First-principles data

gaseous SiMeI, name: iodo(methyl)silicon
functional: r²SCAN-D4//ωB97X-D3(BJ)
remark: not checked against measurements
vertical ionisation energy (VIE): 8.36 eV
adiabatic ionization energy: 8.01 eV
vertical electron affinity: 1.15 eV
adiabatic EA: 1.36 eV
E(neutral) − E(anion) at the anion's equilibrium geometry: 1.44 eV

low quartz (SiO2), F at the O position neighboring the Si vacancy, charge -3, C1 symmetry, local vibrational mode: the only one found about its light atoms, mainly a stretch of Si-F, in a phonon gap
functional: RPBE at r²SCAN's lattice
remark: its lab check passed, but had no case like this; further local modes may be missing
vibrational frequency in the harmonic approximation: 928 cm⁻¹

hexagonal SiC (space group P63mc, No. 186), (11-20) IDB*, repeated every 29 Å
functional: DFT-r2SCAN
remark: not checked against measurements
computed reference band gap, defect-free bulk: 2.659 eV

cubic intermetallic PtIn2 (space group Fm-3m, No. 225)
functional: PBEsol + Boltzmann transport
remark: the same calculation in r2SCAN missed its lab check
carrier mean free path of the electrons at 295 K, as the ρλ product over the electron-phonon resistivity: 16.9 nm
λe (current-weighted, T = 295 K): 17.8 nm

the gas-phase dissociative ionization e⁻ + InMeBr2 → InMeBr⁺ + Br + 2 e⁻
functional: r²SCAN-D4//ωB97X-D3(BJ)
remark: not checked against measurements
thermochemical threshold at 0 K: 10.32 eV

a-InGaZnO (In:Ga:Zn = 2:1:1), O atom (bonded to 1 In and 2 Ga; 3.26 Å from the defect) at interstitial H (charge -1; as H on metal; nearest metals Ga at 1.6 Å, In at 2.1 Å, Ga at 2.9 Å, Ga at 3.3 Å and Ga at 3.7 Å)
functional: DFT-r2SCAN
remark: not checked against measurements; a learned potential made the glass; usually not the lowest form at this charge; includes a lasting rearrangement of the glass; without the cell's charged background, about 0.2 eV higher per unit of positive charge; with the core hole its sign may differ
O 1s binding energy shift in the initial-state approximation, relative to the O mean in the pristine film: 0.21 eV
initial-state O 1s core-level binding energy shift relative to the same atom in the defect-free structure: 0.02 eV

amorphous In-Zn oxide (In:Zn = 1:5), In atom (neighbours O at 2.08, 2.09, 2.13, 2.14 and 2.18 Å; nearest metal Zn at 2.85 Å; 5.18 Å from the defect) at an O vacancy holding one H (charge 0; as H on metal; the missing O was bonded to 2 In and 1 Zn; nearest metals In at 2.3 Å, Zn at 2.5 Å, Zn at 2.6 Å, In at 2.7 Å and In at 2.8 Å)
functional: LAK on r²SCAN geometries
remark: a learned potential made the glass; the structure isn't a minimum in HSE06; this form is never the stable one in HSE06
local s spin magnetization inside the PAW sphere: 0.003 electrons
atomic p spin population (PAW sphere): 0.003 electrons
d-projected spin population within the atomic PAW sphere: 0.001 electrons

wurtzite Al0.67Sc0.33N with In on 8.33% of the cation sites, stress-free, one quasi-random Al28Sc16In4N48 cell, lowest unconstrained path found for polarization reversal in 48 formula units
functional: HSE06 on r²SCAN+rVV10 geometries
remark: not checked against measurements
energy barrier for polarization reversal: 64.4 meV per formula unit